Sodium substituting for silicon (Na$_{Si}$) in 4H-SiC (4H, Si(k) site, q = -3, defect concentration 1×10²⁰ cm⁻³, free-carrier scattering neglected) was studied in PBEsol (partly with r2SCAN force constants) + T-matrix and Boltzmann transport (remark: the same calculation in r2SCAN missed its lab check on dopants that give free carriers; the defect's scattering is probably a little low; from a small supercell, whose images affect the defect strongly), where its defect contribution to the mean phonon scattering rate at 2 THz equals 0.30 ns⁻¹, its defect contribution to the mean phonon scattering rate at 3 THz equals 1.6 ns⁻¹, its defect contribution to the mean phonon scattering rate at 4 THz equals 7.4 ns⁻¹, its defect contribution to the mean phonon scattering rate at 6 THz equals 270 ns⁻¹, its defect contribution to the mean phonon scattering rate at 8 THz equals 110 ns⁻¹ and its defect contribution to the mean phonon scattering rate at 12 THz equals 100 ns⁻¹.
Oxygen substituting for nitrogen (O$_{N}$) in alpha-GaN (+1 charge state, 1 × 10²⁰ defects per cm³, excluding phonon scattering by free carriers) was studied in PBEsol (partly with r2SCAN force constants) + T-matrix and Boltzmann transport (remark: the same calculation in r2SCAN missed its lab check on dopants that give free carriers; the defect's scattering is probably a little low), where its defect contribution to the mean phonon scattering rate at 1 THz equals 0.0052 ns⁻¹, its defect contribution to the mean phonon scattering rate at 1.5 THz equals 0.030 ns⁻¹, its defect contribution to the mean phonon scattering rate at 2 THz equals 0.11 ns⁻¹, its defect contribution to the mean phonon scattering rate at 3 THz equals 1.0 ns⁻¹, its defect contribution to the mean phonon scattering rate at 4 THz equals 12 ns⁻¹ and its defect contribution to the mean phonon scattering rate at 6 THz equals 16 ns⁻¹.
Within HSE06 (partly with r2SCAN force constants) + T-matrix and Boltzmann transport, magnesium substituting for hafnium (Mg$_{Hf}$) in m-HfO$_{2}$ (-2 charge state, 1 × 10²⁰ defects per cm³, excluding phonon scattering by free carriers) (remark: the same calculation in r2SCAN missed its lab check on dopants that give free carriers; the defect's scattering is probably a little low; the host's anharmonic force constants fit less well than usual) is found to have a defect contribution to the mean phonon scattering rate at 1.5 THz of 5.1 ns⁻¹, a defect contribution to the mean phonon scattering rate at 2 THz of 18 ns⁻¹, a defect contribution to the mean phonon scattering rate at 3 THz of 47 ns⁻¹, a defect contribution to the mean phonon scattering rate at 4 THz of 64 ns⁻¹, a defect contribution to the mean phonon scattering rate at 6 THz of 75 ns⁻¹ and a defect contribution to the mean phonon scattering rate at 8 THz of 94 ns⁻¹.
Boron on a lattice site (B$_{Si}$) in diamond cubic Si (-1 charge state, 1 × 10²⁰ defects per cm³, excluding phonon scattering by free carriers) was studied in HSE06 (partly with r2SCAN force constants) + T-matrix and Boltzmann transport (remark: the same calculation in r2SCAN missed its lab check on dopants that give free carriers), where its defect contribution to the mean phonon scattering rate at 1 THz equals 0.015 ns⁻¹, its defect contribution to the mean phonon scattering rate at 1.5 THz equals 0.079 ns⁻¹, its defect contribution to the mean phonon scattering rate at 2 THz equals 0.28 ns⁻¹, its defect contribution to the mean phonon scattering rate at 3 THz equals 2.3 ns⁻¹, its defect contribution to the mean phonon scattering rate at 4 THz equals 18 ns⁻¹ and its defect contribution to the mean phonon scattering rate at 6 THz equals 77 ns⁻¹.